Na₂O₆IBr (P2₁); r2SCAN; calculated band gap E_g 4.32 eV